Computed values

Compound & Symmetry & System & experimental value & Theory & Room-temperature resistivity [uOhm cm] \\
\hline
cubic Laves phase LaAl2 & Fd-3m, #227 & - & - & DFT (r2SCAN) & 51.0 \\
Pd & Fm-3m & +2.25% shear strain between [110] and [001] & unstrained Pd (Fm-3m): resistivity 10.7 μΩ cm (291 K, conductivity) & DFT (PBEsol) & 8.2 \\
Cu2Al3 & P-3m1, #164 & +2% (0001) biaxial strain, out-of-plane dimension fixed & - & DFT (PBEsol) & 9.8 \\
VTaB2 & P-6m2, #187 & - & - & DFT (PBEsol) & 21.9 \\
bcc Ba & - & +2.4% axial strain in the [111] direction & unstrained Ba (bcc, Im-3m): resistivity 36 μΩ cm (273 K) & DFT (PBEsol) & 30.9 \\
hcp Sc & P63/mmc & - & resistivity 56.2 μΩ cm (α, 298 K) & DFT (r2SCAN) & 57.0 \\
TiMoVC2 & R3m, #160 & - & - & DFT (r2SCAN) & 20.3 \\
TiRu3Al2 & P-3m1, #164 & - & - & DFT (PBEsol) & 15.1 \\